Computed values

Compound; Case; Theory; Remark; Activation energy relative to the separately adsorbed reactants [eV]
Mo(110) surface reaction H* + AlCl* → HCl* + Al*; -; r2SCAN+rVV10//rev-vdW-DF2; "the same calculation in rev-vdW-DF2 missed its lab check; a lower path, on which other bonds change too, may exist; a much lower path may exist"; 3.51
reaction Ru(PhEt)(chd)* + O* → Ru(cyclo[CH2CHCHCHCHCH])(PhEt)* + OH* on Ru(0001) precovered with 7.5 O per nm²; 1.59 nm² cell, PhEt: ethylbenzene, chd: 1,3-cyclohexadiene; r2SCAN+rVV10//rev-vdW-DF2; the same calculation in rev-vdW-DF2 missed its lab check on clean surfaces' barriers; 1.14
Ir(C2H5)Cl2 + H → IrCl2 + C2H6 reaction with all species adsorbed on Ir(111); -; RPBE//rev-vdW-DF2; -; 0.57
WCl5 + Si → WCl4 + SiCl reaction with all species adsorbed on W(110); -; rev-vdW-DF2; "this method missed its lab check; a lower minimum lies just before the saddle; only an estimate, as no saddle converged"; 0.76
the reaction Rh(CH2CHCH2)2* + O* → Rh(CH2CHCH2)* + CH2CHCH2O* on Rh(111); -; rev-vdW-DF2; "this method missed its lab check; only an estimate, as no saddle converged"; 1.34
reaction SiN(CH3)2* + H* → HN(CH3)2* + Si* on Mo/Si-terminated tetragonal MoSi2(110); -; rev-vdW-DF2; this method missed its lab check; 1.35
surface step TiF4* + SiH3* → TiF3* + SiH3F* on the silicon-terminated (111) face of C54 TiSi2; -; optB88-vdW//rev-vdW-DF2; "the same calculation in rev-vdW-DF2 missed its lab check; only an estimate, as no saddle converged"; 0.44